With optPBE-vdW, we obtain for the strontium iridium platinum silicide Sr4IrPt3Si4 (I-42m) a near-Fermi-level density of states (DOS, window half-width ≈ 0.4 eV) of 0.521 states/eV per atom.

Calculations on the (0 1 0) facet of Rh2AsBi (P2_1/c) (9.8 Å film) with MVS yield a near-Fermi-level density of states (DOS, window half-width ≈ 0.2 eV) of 0.371 states/eV per atom.

With hybrid DFT (HSE06), we obtain for the (010) surface of CdHgZn2Te4 (Cm) (11.1 Å film) an average nearest-neighbor distance ⟨dNN⟩ of 2.675 Å, a slab thickness d between the centres of the outermost atoms of 9.548 Å and a shortest interatomic distance of 2.580 Å.

Calculations on the (1 1 0) facet of Li-Ti-Fe-Pt compound LiTiFePt (F-43m) (8.3 Å film) with r2SCAN+rVV10 (remark: doubtful) yield a near-Fermi-level density of states (DOS, window half-width ≈ 0.2 eV) of 0.595 states/eV per atom, a near-EF spin polarization of -42.89 % and a maximum spin magnetic moment on a single atom of 2.991 μB.

Calculations on the (11-20) facet of niobium molybdenum ruthenium carbide NbMoRuC (P-6m2) (4.5 Å film) with hybrid DFT (HSE06) yield a near-Fermi-level density of states (DOS, window half-width ≈ 0.2 eV) of 0.550 states/eV per atom.

Calculations on Li2HgSnS3Te (Cm) with DFT (r2SCAN) yield a CBM effective mass of 0.20 m₀.

With DFT (r2SCAN), we obtain for manganese aluminum germanide (I4mm) a C44 of 167.3 GPa, a polycrystalline Poisson's ratio ν (Hill average) of 0.197, a longitudinal wave velocity of the polycrystalline aggregate of 7.114 km s⁻¹, a polycrystalline transverse sound velocity of 4.371 km s⁻¹ and an elastic Debye temperature θD of 614.8 K.

Calculations on the barium thorium copper sulfide Ba2ThCu2S5 (C2/m) with hybrid DFT (HSE06) yield a shortest interatomic distance of 2.319 Å.